{"compound": "CdZnO2", "space_group": "P3m1", "system": "+1% uniaxial strain along [1-100], other dimensions held", "method": "PBEsol+D3", "energy relative to the unstrained cell [meV/atom]": 0.654, "uniaxial stress, positive in tension [GPa]": 1.468}
{"compound": "Pt2Se5TeTi", "space_group": "Cm", "system": "keeping the Pt2PdTeSe5 lattice", "method": "GGA-PBEsol", "shear modulus (Hill average) [GPa]": 29.01, "Young's modulus (Hill average) [GPa]": 75.93, "Poisson's ratio (Hill average)": 0.309, "longitudinal speed of sound in a polycrystal [km/s]": 3.479, "transverse speed of sound in a polycrystal [km/s]": 1.830, "elastic Debye temperature [K]": 222.8}
{"compound": "O4Sn3Zn", "space_group": "P4mm", "method": "N12", "hole mass (harmonic mean over directions) [m_e]": 1.278}
{"compound": "Ba3Cd4Ge2", "space_group": "C2/m", "method": "r²SCAN", "formation energy [eV per atom]": -0.49}
{"compound": "CPbY3", "space_group": "Pm-3m", "system": "(110) plane strained biaxially by +0.8%", "method": "r²SCAN", "density of states within about 0.2 eV of the Fermi level [states/eV per atom]": 0.463, "energy relative to the unstrained cell [meV/atom]": 1.661, "mean in-plane stress, positive in tension [GPa]": 1.455}
{"compound": "CsKSb2Zn2", "space_group": "P-3m1", "method": "GGA-PBEsol", "remark": "without LO-TO splitting", "highest zone-center phonon frequency [cm⁻¹]": 204}
{"compound": "Co3FePd", "space_group": "P-1", "system": "P-1 ordering, 62% unlike pairs", "method": "HSE12", "theoretical band gap [eV]": 0.00}
{"compound": "Co6Hf4LiMg3", "space_group": "Pm", "method": "PET-OMat-S (machine-learned potential)", "volume [Å³ per atom]": 15.9}